First-principles data

HSE predicts that ZrCu$_{6}$Al [P4/mmm, No. 123] (constrained to the ZrPt$_{6}$Al lattice) has a K$_{0}$ of 68 GPa. r²SCAN gives FeCo2S4 [C2/m] (remark: doubtful: it relaxed to a cell whose proportions differ from the given one's by over 8%) a K$_{0}$ of 58 GPa.